With r²SCAN-D4/SMD//B3LYP-D4, we obtain for the aqueous cleavage of the Si-H bond of SiH-H on an edge of a ten-atom cage cut from silicon and capped with H, as on a (100) face (a cluster model of silicon) by NH2O⁻ (3 further explicit waters, etchant at 1 mol/L, associative path) (remark: this method missed its lab check; in ωB97M-V/SMD it lies below a neighboring minimum, so is no barrier from that side) a Gibbs energy of the first transition state relative to the separated reactants (Si-O forms, 25 °C) of 27.0 kJ/mol.

With ωB97M-V/C-PCM//B3LYP-D4, we obtain for neutral hydrolysis in water of the Si–C linkage in SiF₃–C₂H₅ (cluster model of a low-k film as made or after plasma exposure) (3 further explicit waters, in pure water, associative path) (remark: this method missed its lab check; in ωB97M-V/SMD it lies below a neighboring minimum, so is no barrier from that side) a Gibbs energy of the first transition state relative to the separated reactants (Si-O forms, 25 °C) of 36.8 kJ/mol.

Calculations on neutral Si–N hydrolysis of SiF₃-N(SiH₃)₂ (Si3N4 cluster model) in water (1 further explicit water, in pure water, associative path) with ωB97M-V/C-PCM//B3LYP-D4 (remark: this method missed its lab check; the vibrations don't confirm a saddle) yield a Gibbs energy of the first transition state relative to the separated reactants (Si-O forms, 25 °C) of 25.0 kJ/mol.

Calculations on the aqueous cleavage of the Si-Br bond of Si(SiH3)3-Br (a cluster model of silicon after a halogen's etch) by HF2⁻ (3 further explicit waters, etchant at 1 mol/L, associative path) with ωB97M-V/C-PCM//B3LYP-D4 (remark: this method missed its lab check; no saddle was found, so a constrained structure stands in for it) yield a Gibbs energy of the first transition state relative to the separated reactants (Si-F forms, 25 °C) of 21.1 kJ/mol and a Gibbs energy of the second transition state relative to the separated reactants (Si-Br breaks, 25 °C) of -31.4 kJ/mol.

Calculations on HO₂⁻ oxidation of the Si-Si bond in SiF₃-Si(SiH₃)₂GeH₃, a cluster model of SiGe, in water (3 further explicit waters, etchant at 1 mol/L, multistep oxidation) with LC-ωPBE-D3(BJ)/SMD//B3LYP-D4 (remark: this method missed its lab check; no saddle was found, so a constrained structure stands in for it) yield a Gibbs energy of the first transition state relative to the separated reactants (Si-O forms, 25 °C) of 29.0 kJ/mol.

Calculations on the etch reaction of GeH(GeH₃)₂-GeH₃ with NH₄⁺/HF₂⁻ (germanium cluster model, Ge-Ge bond breaking, aqueous) (3 further explicit waters, etchant at 1 mol/L, its parts already together, direct path with no adduct) with PBE0-D3(BJ)/SMD//B3LYP-D4 (remark: this method missed its lab check; no saddle was found, so a constrained structure stands in for it) yield a Gibbs energy of the first transition state relative to the separated reactants (Ge-F forms and Ge-Ge breaks, 25 °C) of 163.6 kJ/mol.

With ωB97M-V/SMD//B3LYP-D4, we obtain for aqueous-phase Si–N bond scission by F⁻/NH₄⁺ in the SiN_x model cluster Si(NHSiH₃)₂(OH)-NHSiH₃ (3 further explicit waters, etchant at 1 mol/L, its parts already together, associative path) (remark: this method missed its lab check) a Gibbs energy of the first transition state relative to the separated reactants (Si-F forms, 25 °C) of 43.9 kJ/mol, a Gibbs energy of the first intermediate relative to the separated reactants (adduct, 25 °C) of 30.1 kJ/mol, a Gibbs energy of the second transition state relative to the separated reactants (H transfer, 25 °C) of 44.5 kJ/mol, a Gibbs energy of the second intermediate relative to the separated reactants (adduct, 25 °C) of 21.1 kJ/mol and a Gibbs energy of the third transition state relative to the separated reactants (Si-N breaks, 25 °C) of 23.7 kJ/mol.

Calculations on the aqueous-phase reaction of F⁻ with Si(SiH₃)F₂-SiH₃ (Si cluster model) that breaks the Si-Si bond (no further explicit waters, etchant at 1 mol/L, associative path) with ωB97M-V/C-PCM//B3LYP-D4 (remark: this method missed its lab check; no saddle was found, so a constrained structure stands in for it; with so few waters the separated reactants lie too high, so the etchant seems too reactive) yield a Gibbs energy of the first transition state relative to the separated reactants (Si-F forms, 25 °C) of 17.7 kJ/mol and a Gibbs energy of the second transition state relative to the separated reactants (Si-Si breaks, 25 °C) of -28.8 kJ/mol.

With ωB97M-V/SMD//B3LYP-D4, we obtain for Si-H bond cleavage in SiH(SiH₃)₂-H (Si cluster model) by aqueous HF (4 further explicit waters, etchant at 1 mol/L, associative path) (remark: this method missed its lab check; no saddle was found, so a constrained structure stands in for it) a Gibbs energy of the first transition state relative to the separated reactants (Si-F forms, 25 °C) of 76.6 kJ/mol.

With PBE0-D3(BJ)/SMD//B3LYP-D4, we obtain for the aqueous cleavage of the Sn-O bond of Sn(OH)3-OSn(OH)3 (a cluster model of SnO2) by F⁻ (4 further explicit waters, etchant at 1 mol/L, a path on which the metal first binds the new group) (remark: this method missed its lab check; includes the metal's uptake of water; the metal may hold too few waters; forms with a further bridge, which can be much lower, were left out) a Gibbs energy of the first transition state relative to the separated reactants (Sn-F forms, 25 °C) of -52.8 kJ/mol, a Gibbs energy of the intermediate relative to the separated reactants (with the bond whole and a new group other than water on the metal, 25 °C) of -114.1 kJ/mol, a Gibbs energy of the second transition state relative to the separated reactants (Sn-O breaks, 25 °C) of -64.2 kJ/mol and a Gibbs energy of the product complex relative to the separated reactants (25 °C) of -90.7 kJ/mol.

With DLPNO-CCSD(T)/CBS//B3LYP-D4 plus ωB97M-V/SMD solvation, we obtain for the aqueous oxidation of the Si-H bond of SiF₃-H by H₂O₂ with F⁻ (3 further explicit waters, etchant at 1 mol/L, its parts already together, multistep oxidation) (remark: this method missed its lab check; no saddle was found, so a constrained structure stands in for it) a Gibbs energy of the first transition state relative to the separated reactants (Si-O forms, 25 °C) of 27.3 kJ/mol.

With ωB97M-V/C-PCM//B3LYP-D4, we obtain for the wet-chemical step in which aqueous HF₂⁻ breaks the Si-Cl bond on post-halogen-etch silicon (modeled as the cluster Si(SiH₃)₃-Cl) (2 further explicit waters, etchant at 1 mol/L, associative path) (remark: this method missed its lab check; in ωB97M-V/SMD it lies below a neighboring minimum, so is no barrier from that side) a Gibbs energy of the first transition state relative to the separated reactants (Si-F forms, 25 °C) of 15.4 kJ/mol.

With ωB97M-V/C-PCM//B3LYP-D4, we obtain for the Si(NH₂)F₂-NHSiH₃ + N(CH₃)₄⁺/OH⁻ reaction in water (Si–N cleavage, silicon nitride cluster model) (3 further explicit waters, etchant at 1 mol/L, its parts already together, associative path) (remark: this method missed its lab check; the vibrations don't confirm a saddle) a Gibbs energy of the first transition state relative to the separated reactants (Si-O forms and H transfer, 25 °C) of 40.1 kJ/mol.

With ωB97M-V/C-PCM//B3LYP-D4, we obtain for HO₂⁻ cleavage of the Si–N bond in Si(NHSiH₃)(NH₂)₂–NHSiH₃ (Si3N4 cluster model) in aqueous solution, without O–O bond scission (3 further explicit waters, etchant at 1 mol/L, associative path) (remark: this method missed its lab check; in ωB97M-V/SMD it lies below a neighboring minimum, so is no barrier from that side) a Gibbs energy of the first transition state relative to the separated reactants (Si-O forms, 25 °C) of 40.6 kJ/mol.

Calculations on the oxidation by H₂O₂ in water of the Ge–Si bond in SiGe under native oxide (modeled as a Ge(OSiH₃)₂(SiH₃)-SiH₃ cluster) (3 further explicit waters, etchant at 1 mol/L, multistep oxidation) with ωB97M-V/C-PCM//B3LYP-D4 (remark: this method missed its lab check; in ωB97M-V/SMD it lies below a neighboring minimum, so is no barrier from that side) yield a Gibbs energy of the first transition state relative to the separated reactants (Si-O forms and 2 H transfers, 25 °C) of 77.9 kJ/mol.

Calculations on Hf–O bond cleavage in HfF₃-OHf(OH)₃ (a cluster model of HfO₂) by HF together with H₃O⁺ in aqueous solution (3 further explicit waters, etchant at 1 mol/L, its parts already together, a path on which the metal first binds the new group) with ωB97M-V/SMD//B3LYP-D4 (remark: this method missed its lab check; includes the metal's uptake of water; the metal may hold too few waters; forms with a further bridge, which can be much lower, were left out) yield a Gibbs energy of the first transition state relative to the separated reactants (Hf-F forms, 25 °C) of -134.1 kJ/mol, a Gibbs energy of the intermediate relative to the separated reactants (with the bond whole and a new group other than water on the metal, 25 °C) of -207.1 kJ/mol, a Gibbs energy of the second transition state relative to the separated reactants (Hf-O breaks, 25 °C) of -162.8 kJ/mol and a Gibbs energy of the product complex relative to the separated reactants (25 °C) of -197.4 kJ/mol.

Calculations on scission of the Sn-O bond of Sn(CH₃)(OH)₂-OSn(OH)₂CH₃ by HF₂⁻ in aqueous medium, with Sn(CH₃)(OH)₂-OSn(OH)₂CH₃ a cluster model of a tin-oxo resist (3 further explicit waters, etchant at 1 mol/L, a path on which the metal first binds the new group) with r²SCAN-D4/SMD//B3LYP-D4 (remark: this method missed its lab check; in ωB97M-V/SMD it lies below a neighboring minimum, so is no barrier from that side; includes the metal's uptake of water; the metal may hold too few waters; forms with a further bridge, which can be much lower, were left out) yield a Gibbs energy of the first transition state relative to the separated reactants (Sn-F forms and H transfer, 25 °C) of -16.8 kJ/mol.

Calculations on the breaking of the Si-O bond in a cluster model of SiO₂, SiF₃-OSiH₃, on reaction with HF₂⁻ in the aqueous phase (3 further explicit waters, etchant at 1 mol/L, associative path) with DLPNO-CCSD(T)/CBS//B3LYP-D4 plus ωB97M-V/SMD solvation (remark: this method missed its lab check) yield a Gibbs energy of the first transition state relative to the separated reactants (Si-F forms and H transfer, 25 °C) of 24.0 kJ/mol.

With LC-ωPBE-D3(BJ)/SMD//B3LYP-D4, we obtain for neutral Si–N hydrolysis of SiF₃-NHSiH₃ (Si3N4 cluster model) in water (4 further explicit waters, in pure water, associative path) (remark: this method missed its lab check; no saddle was found, so a constrained structure stands in for it) a Gibbs energy of the first transition state relative to the separated reactants (Si-O forms, 25 °C) of 26.7 kJ/mol and a Gibbs energy of the fourth transition state relative to the separated reactants (Si-N breaks, 25 °C) of 0.4 kJ/mol.

With PBE0-D3(BJ)/SMD//B3LYP-D4, we obtain for the neutral aqueous hydrolysis of SiH(OH)₂-H at the Si–H bond (3 further explicit waters, in pure water, associative path) (remark: this method missed its lab check; in ωB97M-V/SMD it lies below a neighboring minimum, so is no barrier from that side) a Gibbs energy of the first transition state relative to the separated reactants (Si-O forms and H transfer, 25 °C) of 68.7 kJ/mol.

Calculations on the aqueous oxidation of the Ge-Si bond of GeH(OH)2-SiH3 (a cluster model of SiGe) by H2O2 (3 further explicit waters, etchant at 1 mol/L, multistep oxidation) with PBE0-D3(BJ)/SMD//B3LYP-D4 (remark: this method missed its lab check) yield a Gibbs energy of the first transition state relative to the separated reactants (Si-O forms and 2 H transfers, 25 °C) of 76.1 kJ/mol.

With ωB97M-V/C-PCM//B3LYP-D4, we obtain for the aqueous cleavage of the Si-O bond of SiF3-OSiH3 (a cluster model of SiO2) by OH⁻ (no further explicit waters, etchant at 1 mol/L, associative path) (remark: this method missed its lab check; no saddle was found, so a constrained structure stands in for it; with so few waters the separated reactants lie too high, so the etchant seems too reactive) a Gibbs energy of the first transition state relative to the separated reactants (Si-O forms, 25 °C) of 17.0 kJ/mol.

Calculations on the breaking of the Al-N bond in a cluster model of AlN, Al(OH)₂(H₂O)-NHAl(OH)₂(H₂O), on reaction with HF₂⁻ in the aqueous phase (3 further explicit waters, etchant at 1 mol/L, a path on which the metal first binds the new group) with LC-ωPBE-D3(BJ)/SMD//B3LYP-D4 (remark: this method missed its lab check; includes the metal's uptake of water; the metal may hold too few waters; forms with a further bridge, which can be much lower, were left out) yield a Gibbs energy of the first transition state relative to the separated reactants (Al-F forms, 25 °C) of 20.0 kJ/mol, a Gibbs energy of the first intermediate relative to the separated reactants (with the bond whole and a new group other than water on the metal, 25 °C) of -31.1 kJ/mol and a Gibbs energy of the second transition state relative to the separated reactants (Al-F forms, 25 °C) of -10.9 kJ/mol.

Calculations on the breaking of the silicon–silicon bond in SiF₃-Si(SiH₃)(GeH₃)₂ (a molecular model of SiGe) by the F⁻ ion in water (3 further explicit waters, etchant at 1 mol/L, associative path) with PBE0-D3(BJ)/SMD//B3LYP-D4 (remark: this method missed its lab check; no saddle was found, so a constrained structure stands in for it) yield a Gibbs energy of the first transition state relative to the separated reactants (Si-F forms, 25 °C) of 35.3 kJ/mol.